Calculated properties

r2SCAN meta-GGA gives the 193Ir Mössbauer spectrum of La2Ir2Zn3 (C2/m) an Ir isomer shift relative to Ir metal of 1.06 mm/s.
r2SCAN meta-GGA gives EuPb (No. 123) an EFG tensor eigenvalue V_zz for Eu of -6.45 ×10²¹ V/m², an asymmetry parameter of the electric field gradient at Eu of 0.00, a modulus of the europium nuclear quadrupole coupling e²Qq/h of 141 MHz, a maximum europium nuclear quadrupole resonance (NQR) frequency of 42.2 MHz, an EFG tensor eigenvalue V_zz for Pb of -51.6 ×10²¹ V/m² and an asymmetry parameter of the electric field gradient at Pb of 0.00.
r²SCAN+rVV10 predicts that Ba₂Br₂O (No. 72) has a m_h* (∥ a) of 1.9 mₑ, a m_h* (∥ c) of 3.5 mₑ and a m*_h,b of 26 mₑ.
r2SCAN meta-GGA predicts that ZrAu2Zn3 (P6/mmm) (remark: metallic, and in good metals electrons carry most of the heat) has a bulk/shear modulus ratio of 2.36, a longitudinal sound velocity of 4.37 km/s, a S-wave velocity V_S of 2.28 km/s, a mean sound speed of 2.55 km/s, a Debye temp. of 296 K and a minimal lattice thermal conductivity (k_min) of 0.76 W/m·K.
r2SCAN meta-GGA predicts that Ag₂Cr₃S₈Ta (No. 6) has a N(E_F) with SOC of 0.21 per eV per atom.
r2SCAN meta-GGA gives O₈V₂YYb (No. 119) a per-atom electron population of the occupied V(3d) states of 2.9, a band center ε_3d − E_VBM of occupied V states of -3.13 eV, a per-atom electron population of the occupied O(2p) states of 4.8 and a band center ε_2p − E_VBM of occupied O states of -2.06 eV.
r2SCAN meta-GGA gives Au₂BaGaSn (No. 119) a bulk resistivity times mean free path along the axis where the product is largest of 32.7 ×10⁻¹⁶ Ω m².
r²SCAN+rVV10 gives F₈H₂NaPd (No. 2) a mean atoms-in-molecules (AIM) charge on Na of 0.92 e, a mean atoms-in-molecules (AIM) charge on Pd of 2.08 e, a mean atoms-in-molecules (AIM) charge on H of 0.75 e and a mean atoms-in-molecules (AIM) charge on F of -0.56 e.